According to DFT-HSE06, Ga on Si's site near the interface of Si3N4 on the polar faces of GaN (5.6 Å into the amorphous Si3N4 from interface 1, the Ga face, (0001), of GaN against Si3N4, at a site bonded to 4 N) (remark: one site in one model; a metastable level; this method missed its lab check) has a defect transition level (0/-1) above E_V of GaN of 1.51 eV, a (0/-1) charge transition level below the CBM of GaN of 1.70 eV, a (0/-1) charge transition level above the VBM of amorphous Si3N4 of 1.14 eV and a (0/-1) charge transition level below the CBM of amorphous Si3N4 of 3.31 eV.
According to HISS, substitutional N on the O site near the interface of SiO2 on the polar faces of GaN (6.0 Å from the N-face GaN (000-1) interface (interface 2) into the amorphous SiO2, bonded to 2 Si) (remark: one site in one model; includes a wider rearrangement of the stack; not converged with the cell's size; the same calculation in HSE06 missed its lab check) has a defect transition level (+3/+2) above E_V of GaN of 1.06 eV and a defect transition level (+2/0) above E_V of GaN of 1.54 eV.